Calculated properties

crystal	symmetry	case	method	result
ordered Rb0.5K1.5NaP	P3m1	-	r2SCAN meta-GGA	hole effective mass mh* harmonically averaged over directions 1.087 m_e
Tl2TeCl2Br4	I4/m	-	PET-OMat-S (machine-learned potential)	formation enthalpy -0.86 eV per atom
Mg2CuAlSe4	I-42m	-	HSE06 hybrid DFT	calculated minimum vertical band gap 2.715 eV
BiGaF6	R-3	-1% biaxial strain in the (11-20) plane	PBE0+SOC	mean atomic volume 16.1 Å3/atom